| compound | system | method | remark | result |
|---|---|---|---|---|
| H/Ge(100)-(2×1) with H-Ge-Ge-H dimers | etch step (*Ge)2(*GeH)GeH + H2(g) → (*Ge)(*GeH)GeH2 + *GeH (H2 breaking the Ge-Ge back bond), 1.28 nm² surface cell | r2SCAN+rVV10 | - | length of the new Ge-H bond in the product (shorter of two) 1.53 Å; length of the new Ge-H bond in the product (longer of two) 1.53 Å |
| Si0.5Ge0.5(100)-(2×1), with one H on each dimer atom | etch step H(g) → H (on its neighbour Ge), with the surface's Ge-Ge parted (the first reaction of H• near the Ge-Ge back bond of (*Ge)2GeH2; once the site has reacted with 1 H2), 1.22 nm² cell | r2SCAN+rVV10 | one random arrangement of the alloy | r(Ge–H) for the newly formed bond, product 1.56 Å |